Calculated properties

Crystal	Case	Functional	Remark	Fermi contact term for ¹¹⁵In [MHz]	Weakest principal hyperfine coupling to the indium-115 nucleus [MHz]	Intermediate-magnitude principal value of the ¹¹⁵In hyperfine tensor [MHz]	¹¹⁵In HFCC (largest-magnitude principal component) [MHz]
InGaZnO₄ with an amorphous structure	In atom (neighbours O at 2.13, 2.13, 2.21, 2.21 and 2.26 Å; nearest metal Zn at 3.11 Å; 4.39 Å from the defect) at an O vacancy holding two H (charge +1; as H2; the missing O was bonded to 2 In and 1 Ga; nearest metals In at 2.1 Å, Ga at 2.3 Å, In at 3.0 Å, Ga at 3.7 Å and Ga at 3.8 Å)	LAK on r2SCAN geometries	not checked against measurements; a learned potential made the glass; it may ionize in a larger cell; the isotropic part lacks core polarization; this form is never the stable one in HSE06	84.0	84.0	84.0	85.0